Computed values

formula  symmetry  case  functional  result
Ni2SrBaO4 (112)  I4/mmm  -  DFT (r2SCAN)  vacuum work function 3.20 eV
Zn2VHf  P-4m2  -  DFT (r2SCAN)  formation energy per atom -0.17 eV per atom
Ba2Tl2GeSe5  I4/m  -  DFT (r2SCAN)  total magnetic moment per atom 0.00 μ_B/atom
Ni6CrMo  P4/mmm  double counting: fixed, bands: r2scan, kelvin: 600  r²SCAN+DMFT at 600 K with a fixed double counting  relative DMFT spectral weight of the magnetic ions at the poorer gap edge (taken as 0 for no gap or a gap set by a wide band) 0.00 %